First-principles data

DFT (PBE) predicts that a (11-20)-oriented surface of Pb4SnS2Se3 (space group R-3m, no. 166) (6.5 Å film) has an ionization energy of 4.1 eV.
DFT (PBEsol) gives a (010)-oriented surface of marcasite-type ruthenium diantimonide (16.7 Å film) a work function of 4.7 eV.
DFT-LDA gives Mg3Cd3Te5S (space group P31m, no. 157) a directional harmonic mean hole mass ⟨1/mh*⟩⁻¹ of 0.268 m₀.
MACE-MPA-0 (machine-learned potential) predicts that substitutional chlorine on the sulfur site (next to 3 Zr) in ZrMoS4 (space group P-6m2, no. 187) (under -1.6% of biaxial strain in the (0001) plane, 1 in 16) (remark: doubtful: it includes the strain energy of another functional's geometry) has a ΔE_sub of -1.1 eV.